According to DFT-HSE06, a regular As-As bond with added N near the interface of Al2O3 on As-terminated In0.5Ga0.5As(001) (interface 1 (Al2O3 on the upper As-terminated In0.5Ga0.5As(001) face), 1.2 Å into the In0.5Ga0.5As) (remark: one site in one model; includes a wider rearrangement of the stack; this method missed its lab check) has an Et − Ev (+1/-1), In0.5Ga0.5As of 0.19 eV.

At the HISS level, Ga at the As site near the interface of pseudomorphic In0.5Ga0.5As on an InP(001) substrate (In0.5Ga0.5As side of interface 1, d = 3.8 Å, NN = 2 Ga + 2 In) (remark: one site in one model; one charge is only metastable; the same calculation in HSE06 missed its lab check) shows an Et − Ev (+2/+1), In0.5Ga0.5As of -0.25 eV and an Et − Ev (-1/-2), In0.5Ga0.5As of 0.91 eV.